Calculated properties

HSE gives Cl_P in cubic InP (F-43m) (charge q = 0, off-site relaxation of Cl, quasi-interstitial beside the vacant site) a distance r(Cl–In) to the 2 nearest In atoms adjacent to Cl or to its site before relaxation of 2.58 angstrom and a d(Cl–In) for the 3rd–4th closest In atoms among the neighbours of Cl and of its original site of 3.13 angstrom.